An O atom (bonded to 3 Ga; 2.52 Å from the defect) at an O vacancy (charge +2; the missing O was bonded to 3 Ga; nearest metals Ga at 1.8 Å, Ga at 2.5 Å, Ga at 2.5 Å, Ga at 2.5 Å and Ga at 3.1 Å) in Ga₂O₃ (amorphous) was studied in r2SCAN (remark: such values missed their lab check; a learned potential made the glass; includes a lasting rearrangement of the glass), where its quadrupole coupling C_Q of ¹⁷O equals 5.97 MHz and its field-gradient asymmetry η equals 0.08. An O atom (neighbours In at 2.08 Å (which has 5 O), In at 2.09 Å (5 O), Zn at 2.13 Å (3 O), In at 2.45 Å (6 O); 3.12 Å from the defect) at an O vacancy holding two H (charge 0; as two H on metals; the missing O was bonded to 2 In and 2 Zn; nearest metals In at 2.1 Å, Zn at 2.3 Å, In at 2.4 Å, Zn at 2.6 Å and Zn at 3.7 Å) in In-Ga-Zn oxide (amorphous, 5:1:3 metal atomic ratio) was studied in LAK on r2SCAN geometries (remark: such values missed their lab check; a learned potential made the glass), where its quadrupole coupling C_Q of ¹⁷O equals 3.07 MHz and its field-gradient asymmetry η equals 0.27. An O atom (bonded to 1 In, 1 Ga and 1 Zn; 3.30 Å from the defect) at an O vacancy (charge +2; the missing O was bonded to 1 In, 1 Ga and 1 Zn; nearest metals Zn at 2.5 Å, In at 2.8 Å, Ga at 2.9 Å, Ga at 3.2 Å and Zn at 3.3 Å) in amorphous In-Ga-Zn oxide (In:Ga:Zn = 1:2:1) was studied in r2SCAN (remark: such values missed their lab check; a learned potential made the glass), where its quadrupole coupling C_Q of ¹⁷O equals 4.90 MHz and its field-gradient asymmetry η equals 0.41. An O atom (bonded to 1 In, 1 Ga and 2 Zn; 3.74 Å from the defect) at an O vacancy (charge +2; the missing O was bonded to 1 Ga and 3 Zn; nearest metals Zn at 2.1 Å, Zn at 2.3 Å, Ga at 2.9 Å, Zn at 2.9 Å and Zn at 3.4 Å) in amorphous In-Ga-Zn oxide (In:Ga:Zn = 1:1:2) was studied in HSE06 on r2SCAN geometries (remark: such values missed their lab check; a learned potential made the glass; the sign means little, as η is near 1), where its quadrupole coupling C_Q of ¹⁷O equals -3.06 MHz. An O atom (bonded to 3 Ga; 2.62 Å from the defect) at an O vacancy holding one H (charge -1; as H on metal; the missing O was bonded to 2 Ga and 1 Zn; nearest metals Ga at 1.3 Å, Ga at 1.7 Å, Zn at 2.1 Å, Ga at 3.0 Å and Ga at 3.5 Å) in In-Ga-Zn oxide (amorphous, 1:4:1 metal atomic ratio) was studied in LAK on r2SCAN geometries (remark: such values missed their lab check; a learned potential made the glass; metals trap two of the electrons, and in HSE06 such forms are almost never as stable as charge +1), where its quadrupole coupling C_Q of ¹⁷O equals 5.04 MHz. An O atom (bonded to 1 In, 1 Ga and 2 Zn; 2.92 Å from the defect) at an O vacancy (charge 0; the missing O was bonded to 2 In and 2 Zn; nearest metals In at 1.8 Å, In at 1.9 Å, Zn at 2.0 Å, Zn at 2.6 Å and Ga at 3.7 Å) in amorphous In-Ga-Zn oxide (In:Ga:Zn = 5:1:6) was studied in HSE06 on r2SCAN geometries (remark: such values missed their lab check; a learned potential made the glass), where its quadrupole coupling C_Q of ¹⁷O equals -3.70 MHz. An O atom (bonded to 2 In and 2 Zn; 3.16 Å from the defect) at interstitial H (charge -1; as a hydroxyl; nearest metals In at 2.2 Å, Zn at 2.3 Å, Zn at 2.3 Å, Zn at 2.5 Å and Zn at 2.8 Å) in amorphous In-Zn oxide (In:Zn = 1:1) was studied in LAK on r2SCAN geometries (remark: such values missed their lab check; a learned potential made the glass; it may ionize in a larger cell; metals trap two of the electrons, and in HSE06 such forms are almost never as stable as charge +1), where its quadrupole coupling C_Q of ¹⁷O equals -2.14 MHz. An O atom (bonded to 4 In; 3.42 Å from the defect) at an O vacancy (charge +2; the missing O was bonded to 3 In; nearest metals In at 2.0 Å, In at 2.1 Å, In at 2.2 Å, In at 3.4 Å and In at 3.6 Å) in In₂O₃ (amorphous) was studied in HSE06 on r2SCAN geometries (remark: such values missed their lab check; a learned potential made the glass), where its quadrupole coupling C_Q of ¹⁷O equals -1.09 MHz. An O atom (bonded to 1 Ga and 3 Zn; 2.91 Å from the defect) (the lower in coupling of 2 such) at interstitial H (charge -1; as a hydroxyl; nearest metals Ga at 2.2 Å, Ga at 2.5 Å, Zn at 2.6 Å, Zn at 2.6 Å and Zn at 2.9 Å) in amorphous gallium-zinc oxide (1:5 Ga:Zn) was studied in LAK on r2SCAN geometries (remark: such values missed their lab check; a learned potential made the glass; it may ionize in a larger cell; metals trap two of the electrons, and in HSE06 such forms are almost never as stable as charge +1), where its quadrupole coupling C_Q of ¹⁷O equals -3.55 MHz. An O atom (bonded to 1 In, 1 Ga and 1 Zn at 1.83 to 2.15 Å) in In-Ga-Zn oxide (amorphous, 3:2:1 metal atomic ratio) (defect-free, melt-quenched sample 3) was studied in r2SCAN with semicore states (remark: such values missed their lab check; a learned potential made the glass), where its quadrupole coupling C_Q of ¹⁷O equals 4.74 MHz. Within LAK on r2SCAN geometries, an O atom (bonded to 2 Ga and 1 Zn at 1.80 to 1.93 Å) in In-Ga-Zn oxide (amorphous, 2:3:1 metal atomic ratio) (defect-free, melt-quenched sample 5) (remark: such values missed their lab check; a learned potential made the glass) is found to have a quadrupole coupling C_Q of ¹⁷O of 5.05 MHz. Within LAK on r2SCAN geometries, an O atom (bonded to 3 In and 1 Zn; to 2 In and 1 Zn without the defect; 3.17 Å from the defect) at interstitial H (charge -1; as a hydroxyl; nearest metals Zn at 2.4 Å, Zn at 2.4 Å, Zn at 2.5 Å, In at 2.5 Å and In at 3.1 Å) in amorphous indium-zinc oxide (5:1 In:Zn) (remark: such values missed their lab check; a learned potential made the glass; metals trap two of the electrons, and in HSE06 such forms are almost never as stable as charge +1; includes a lasting rearrangement of the glass) is found to have a quadrupole coupling C_Q of ¹⁷O of -1.77 MHz. An O atom (bonded to 4 In; 3.01 Å from the defect) (the lower in coupling of 2 such) at an O vacancy with one H 2.9 Å away (charge -1; as H on metal; the missing O was bonded to 3 In and 1 Zn; the metals nearest to the vacant site are In at 1.9 Å, In at 2.1 Å, Zn at 2.2 Å, In at 2.2 Å and In at 3.6 Å) in In-Ga-Zn oxide (amorphous, 4:1:1 metal atomic ratio) was studied in r2SCAN (remark: such values missed their lab check; a learned potential made the glass; it may ionize in a larger cell; metals trap two of the electrons, and in HSE06 such forms are almost never as stable as charge +1), where its quadrupole coupling C_Q of ¹⁷O equals 1.53 MHz and its field-gradient asymmetry η equals 0.76. An O atom (bonded to 2 Ga and 1 Zn; 2.88 Å from the defect) at interstitial H (charge -1; as H on metal; nearest metals In at 1.9 Å, In at 2.1 Å, Ga at 2.3 Å, Ga at 2.6 Å and In at 2.8 Å) in In-Ga-Zn oxide (amorphous, 10:1:1 metal atomic ratio) was studied in HSE06 on r2SCAN geometries (remark: such values missed their lab check; a learned potential made the glass; usually not the lowest form at this charge), where its quadrupole coupling C_Q of ¹⁷O equals 3.85 MHz. An O atom (bonded to 4 In at 2.12 to 2.33 Å) in amorphous indium-gallium oxide (2:1 In:Ga) (defect-free, melt-quenched sample 8) was studied in r2SCAN with semicore states (remark: such values missed their lab check; a learned potential made the glass), where its quadrupole coupling C_Q of ¹⁷O equals 1.91 MHz. An O atom (bonded to 3 In and 1 Zn; 3.03 Å from the defect) at an O vacancy holding one H (charge +1; as H on metal; the missing O was bonded to 2 In and 2 Zn; nearest metals Zn at 1.9 Å, In at 2.2 Å, In at 2.4 Å, Zn at 2.7 Å and Zn at 3.6 Å) in amorphous In-Zn oxide (In:Zn = 1:5) was studied in r2SCAN (remark: such values missed their lab check; a learned potential made the glass), where its quadrupole coupling C_Q of ¹⁷O equals 2.36 MHz and its field-gradient asymmetry η equals 0.89. Within LAK on r2SCAN geometries, an O atom (bonded to 4 In at 2.08 to 2.23 Å) in amorphous In-Ga oxide (In:Ga = 3:1) (defect-free, quenched sample 5) (remark: such values missed their lab check; a learned potential made the glass; the sign means little, as η is near 1) is found to have a quadrupole coupling C_Q of ¹⁷O of 0.66 MHz. Within LAK on r2SCAN geometries, an O atom (bonded to 4 In; 3.09 Å from the defect) at an O vacancy holding two H (charge +2; as one H on metal and a hydroxyl; the missing O was bonded to 4 In; nearest metals In at 2.1 Å, In at 2.3 Å, In at 2.3 Å, In at 2.7 Å and Zn at 3.7 Å) in amorphous indium-zinc oxide (2:1 In:Zn) (remark: such values missed their lab check; a learned potential made the glass) is found to have a quadrupole coupling C_Q of ¹⁷O of 2.12 MHz. Within LAK on r2SCAN geometries, an O atom (bonded to 2 In and 1 Zn; 3.58 Å from the defect) at an O vacancy (charge 0; the missing O was bonded to 2 In and 1 Zn; nearest metals In at 1.7 Å, In at 2.2 Å, Zn at 2.4 Å, In at 3.0 Å and In at 3.1 Å) in In-Ga-Zn oxide (amorphous, 2:1:3 metal atomic ratio) (remark: such values missed their lab check; a learned potential made the glass) is found to have a quadrupole coupling C_Q of ¹⁷O of 4.06 MHz. An O atom (bonded to 2 Ga and 1 Zn at 1.84 to 1.96 Å) in amorphous gallium-zinc oxide (5:1 Ga:Zn) (defect-free, melt-quenched sample 5) was studied in r2SCAN with semicore states (remark: such values missed their lab check; a learned potential made the glass), where its quadrupole coupling C_Q of ¹⁷O equals 5.02 MHz. Within HSE06 on r2SCAN geometries, an O atom (neighbours In at 2.07 Å (which has 5 O), In at 2.23 Å (6 O), In at 2.27 Å (6 O), In at 2.39 Å (5 O); 2.26 Å from the defect) at an O vacancy (charge +2; the missing O was bonded to 3 In and 1 Ga; nearest metals In at 2.2 Å, In at 2.3 Å, Ga at 2.4 Å, In at 2.5 Å and In at 3.3 Å) in amorphous In-Ga-Zn oxide (In:Ga:Zn = 2:1:1) (remark: such values missed their lab check; a learned potential made the glass) is found to have a quadrupole coupling C_Q of ¹⁷O of 2.58 MHz and a field-gradient asymmetry η of 0.74. Within HSE06 on r2SCAN geometries, an O atom (bonded to 2 Ga and 1 Zn; 2.95 Å from the defect) at an O vacancy (charge +2; the missing O was bonded to 3 Ga; nearest metals Ga at 2.5 Å, Ga at 3.3 Å, Zn at 3.3 Å, Zn at 3.4 Å and Ga at 3.5 Å) in amorphous gallium-zinc oxide (2:1 Ga:Zn) (remark: such values missed their lab check; a learned potential made the glass; includes a lasting rearrangement of the glass; the sign means little, as η is near 1) is found to have a quadrupole coupling C_Q of ¹⁷O of -5.59 MHz. Within r2SCAN with semicore states, an O atom (bonded to 1 In and 3 Zn at 1.91 to 2.12 Å) (the higher in coupling of 2 such) in amorphous indium-zinc oxide (1:2 In:Zn) (defect-free, melt-quenched sample 7) (remark: such values missed their lab check; a learned potential made the glass) is found to have a quadrupole coupling C_Q of ¹⁷O of 2.96 MHz. An O atom (bonded to 2 In and 1 Ga; 2.44 Å from the defect) at interstitial H (charge +1; as a hydroxyl; nearest metals Zn at 2.4 Å, In at 2.6 Å, In at 2.7 Å, In at 2.8 Å and In at 3.4 Å) in In-Ga-Zn oxide (amorphous, 3:1:1 metal atomic ratio) was studied in r2SCAN (remark: such values missed their lab check; a learned potential made the glass), where its quadrupole coupling C_Q of ¹⁷O equals 5.41 MHz and its field-gradient asymmetry η equals 0.73.